DFT results

Compound	Symmetry	Case	Theory	Remark	Result
clean Si(001)-2x1 with its in-plane lattice constant changed by −1.5%	-	reaction P (second layer) + Si (top layer) → P (top layer) + Si (second layer) (direct exchange between the top two layers; the two bonded atoms swap places directly, with no adatom or vacancy to help), A = 2.29 nm² per surface cell	transition-state theory on r²SCAN+rVV10	not checked against measurements; a higher saddle may lie on the way; its electronic state is in doubt	log10 of the rate coefficient for crossing the barrier, in s⁻¹, at 400 °C 3.5; log10 of the rate coefficient for crossing the barrier, in s⁻¹, at 600 °C 5.7; log10 of the rate coefficient for crossing the barrier, in s⁻¹, at 800 °C 7.1; log10 of the rate coefficient for crossing the barrier, in s⁻¹, at 1000 °C 8.1
diamond cubic Si	-	Fᵢ-V_Si associate, lowest-energy configuration for each charge state	DD-r²SCAN	the spin is unsure	defect relaxation volume in charge state -1 at E_F = E_VBM -1.0 Å^3; relaxation volume for q = -1, E_F at the CBM 1.8 Å^3; dE_f/dε_∥ ((001) biaxial strain, tension positive, charge state -1, E_F = E_VBM) 8 meV/%; lowest slope of formation energy vs. tensile strain among defect orientations, uniaxial stress along [110], charge -1, Fermi level at the valence band maximum -29 meV/%; upper limit over orientations of the formation energy vs. tensile strain slope, uniaxial stress along [110], charge -1, Fermi energy at the valence band edge 36 meV/%
electron-impact dissociative attachment of SnHCl gas forming SnCl and H⁻	-	-	r²SCAN-D4//ωB97X-D3(BJ)	not checked against measurements	thermodynamic threshold (T = 0 K) 1.78 eV
ZnInGaO₄ (zinc indium gallium oxide)	R3m, no. 160	B_In, ordered approximant, uncharged defect, boron relaxed out of the substitutional site, much like a close vacancy–interstitial pair	DFT-PBEsol	its small supercell probably lowers the symmetry	d(B–O) for the 3 closest O neighboring B or its starting site 1.43 angstrom; spring constant for stretching between boron and each of the 3 closest oxygen atoms adjacent to it or to its initial position 15.2 eV/Å²; distance r(B–O) to the 4th–5th closest O (counting the neighbours of B and those of its starting position) 2.99 angstrom; stretching constant k(B–O) for the 4th–5th nearest O among atoms neighboring B or its starting site -0.9 eV/Å²; B–O distance (6th nearest O among the neighbors of B and of its original site) 3.00 angstrom; longitudinal spring constant between boron and its 6th nearest oxygen atom among the neighbors of its relaxed and initial positions -0.8 eV/Å²
one Sc dopant at a first-layer Ru lattice site of the Ru(0001) slab	-	-	r²SCAN+rVV10 on rescaled rev-vdW-DF2 geometries	the same calculation in rev-vdW-DF2 missed its lab check on pure metals	Sc_Ru defect formation energy with chemical potentials from solid Sc and solid Ru -1.84 eV; segregation energy ΔE_seg referenced to a like site 4.2 Å beneath the surface (negative values favour this site) -1.67 eV
hexagonal La₂O₃	-	Siᵢ, at the lowest point of the migration energy curve	DFT (r2SCAN)	a rival form or path lies close; not checked against measurements	lowest eigenvalue of the elastic dipole tensor in charge state 0 (positive for lattice expansion) 16.0 eV; second-largest principal component of the elastic dipole tensor for charge state 0 (positive if the defect expands the lattice) 19.8 eV; elastic dipole tensor, max. principal value (q = 0, > 0 for expansion) 27.1 eV
SiO₂	P3₁21, no. 152	α-quartz phase, (101̄0) biaxial tension with equal in-plane strains, zero out-of-plane normal stress	DFT (r2SCAN)	-	length of the most stretched Si–O bond at 12% biaxial strain 1.684 angstrom; length of the most stretched Si–O bond at 14% biaxial strain 1.706 angstrom; length of the most stretched Si–O bond at 16% biaxial strain 1.731 angstrom; length of the most stretched Si–O bond at 18% biaxial strain 1.757 angstrom; length of the most stretched Si–O bond at 20% biaxial strain 1.786 angstrom; length of the most stretched Si–O bond at 22% biaxial strain 1.817 angstrom
the gas-phase dissociative electron attachment e⁻ + CBr3I → CBr3⁻ + I	-	-	CCSD(T)//ωB97X-D3(BJ)	not checked against measurements	thermodynamic threshold (T = 0 K) -0.74 eV
amorphous Si2N2O with 1.7 NH2, 3.4 OH and 3.4 NH per nm²	-	reaction O-H* + BCl3 → O-BCl2* + HCl, 1.18 nm² cell	HSE06-D3(BJ)//r²SCAN+rVV10	not checked against measurements; its edge-sharing tetrahedra may be unusually reactive; one patch of a glass that a learned potential made; the slab has a lower form	reaction energy between isolated reactants and isolated products -0.88 eV
glassy TiO₂	-	one H2O molecule, at the top of the barrier in one periodic cell's bottleneck, closest contact 1.38 Å between H of the gas and O of the glass, opening centred 1.59 Å from the nearest atom of the undisturbed structure	r²SCAN+rVV10	a learned potential made the glass; bonds of the glass change; for the intact gas, which may also react with the glass; the gas reacts beyond the saddle; a lower path may be missing	net AIM charge on the molecule 0.01 e; maximum bond length in the molecule 1.025 angstrom; largest single-atom displacement of the glass network 0.85 angstrom; energy cost of deforming the glass 2.11 eV
gas-phase dissociative attachment (e + Cr(OH)₂ → OH + Cr(OH)⁻)	-	-	PBE0-D3(BJ)//ωB97X-D3(BJ)	not checked against measurements	thermodynamic threshold (T = 0 K) 3.40 eV
single Al adatom at a type-A step edge (square microfacet) of Pt(111)	-	-	transition-state theory on r²SCAN+rVV10 with PBEsol's prefactor	this method missed its lab check on barriers; the slab's magnetism may be an artefact; the prefactor is assumed, and may be tenfold off	k_ex,down per path (T = 25 °C) 3.1e+08 s⁻¹; k_ex,down per path (T = 100 °C) 2.1e+09 s⁻¹; k_ex,down per path (T = 250 °C) 1.9e+10 s⁻¹; k_ex,down per path (T = 400 °C) 6.4e+10 s⁻¹
4H-SiC	P63mc	Ti on Si's site next to interstitial O, 4H polytype, charge 0, Cs symmetry, local vibrational mode: the 2nd highest of 2, in a phonon gap	PBEsol at r²SCAN's lattice	its lab check passed, but had no case like this; the structure may be metastable in r2SCAN	harmonic vibrational wavenumber 667 cm⁻¹
bare (110) face of tungsten	-	reaction [C5H14NSi]* + HfCl4 → Cl* + [C5H14NSi]HfCl3* at a full inhibitor layer of (dimethylamino)trimethylsilane (bound by SiMe3(NMe2) → SiC5H14N* + ½ H2; 2.0 per nm²), A = 1.48 nm², P = 10 Pa	transition-state theory on r²SCAN+rVV10	not checked against measurements; from a constrained structure, not a true saddle; the top may be a constrained point on the way into the layer; with estimated vibrations	log10 of the frequency factor for reaction of the adsorbed molecule in s⁻¹ at 250 °C 12.1; lg(k/s⁻¹) for the reaction starting from the adsorbed state, 250 °C 7.0
CCCCC* → CCCC* + C* on Si-terminated TaSi₂(101̄2)	-	-	r²SCAN+rVV10//rev-vdW-DF2	not checked against measurements; the surface itself rearranges	reaction energy E_rxn, non-interacting separate adsorbates -0.51 eV
gas-phase dissociation MoMeCl4⁻ → MoCl4 + CH3⁻	-	-	ωB97M-V//ωB97X-D3(BJ)	not checked against measurements	D(0 K) 4.74 eV